Computed values

Task: estimate the r2SCAN+rVV10 result for amorphous 39.1Ta$_{2}$O$_{5}$·49.6SiO$_{2}$·11.3Nb$_{2}$O$_{5}$ (remark: a learned potential made the glass; this method failed its lab check; its conductivities tend to be low).
Answer: Allen-Feldman thermal conductivity (600 K) 0.756 W/(m K)

Q: What does r2SCAN+rVV10 give for a-In$_{9}$As$_{40}$Se$_{51}$ (remark: a learned potential made the glass; this method failed its lab check; its conductivities tend to be low)?
A: The Allen-Feldman thermal conductivity (100 K) is 0.149 W/(m K), the Allen-Feldman thermal conductivity (150 K) is 0.159 W/(m K), the Allen-Feldman thermal conductivity (200 K) is 0.163 W/(m K), the Allen-Feldman thermal conductivity (250 K) is 0.165 W/(m K), the Allen-Feldman thermal conductivity (400 K) is 0.167 W/(m K) and the Allen-Feldman thermal conductivity (500 K) is 0.168 W/(m K).

Task: estimate the r2SCAN+rVV10 result for a-(SnO$_{2}$)$_{0.78}$(SiO$_{2}$)$_{0.22}$ (remark: a learned potential made the glass; this method failed its lab check; its conductivities tend to be low).
Answer: Allen-Feldman thermal conductivity (100 K) 0.375 W/(m K), Allen-Feldman thermal conductivity (150 K) 0.495 W/(m K), Allen-Feldman thermal conductivity (200 K) 0.577 W/(m K), Allen-Feldman thermal conductivity (250 K) 0.634 W/(m K), Allen-Feldman thermal conductivity (400 K) 0.724 W/(m K) and Allen-Feldman thermal conductivity (500 K) 0.752 W/(m K)

Q: What does r2SCAN+rVV10 give for a-In$_{14}$As$_{5}$Te$_{9}$Se$_{72}$ (remark: a learned potential made the glass; this method failed its lab check; its conductivities tend to be low)?
A: The Allen-Feldman thermal conductivity (600 K) is 0.157 W/(m K).